First-principles data

Compound; Case; Functional; Remark; Result
one He atom on free-standing monolayer h-BN with a ten-atom hole (two fused rings) whose 8 rim atoms each carry one H; the relaxed defect's two sides differ, and one is called the upper; transition-state theory on HSE06-D3(BJ) on r2SCAN+rVV10 geometries; "not checked against measurements; rough, by a factor of ten or more; no tunnelling"; "log10 of the permeation rate per pore in s⁻¹ from the gas at 1 bar and 25 °C 6.3; log10 of the permeation rate per pore in s⁻¹ from the gas at 1 bar and 400 °C 7.2"
native oxide of molybdenum, modeled as amorphous MoO3 with 4.1 OH per nm²; "reaction [C2H3O2]* + Hf(NMe2)4 → NMe2* + [C2H3O2]Hf(NMe2)3* (Hf(NMe2)4 = tetrakis(dimethylamido)hafnium) at a full inhibitor layer of acetic acid (bound by AcOH + OH* → C2H3O2* + H2O; 4.1 per nm²), in-plane cell area 1.46 nm²"; HSE06-D3(BJ)//r2SCAN+rVV10; "not checked against measurements; a lower path may exist; from a constrained structure, not a true saddle; includes a rearrangement of the surface; one patch of a glass that a learned potential made; the reference layer relaxed to a lower form"; transition-state energy relative to the adsorbed state 0.88 eV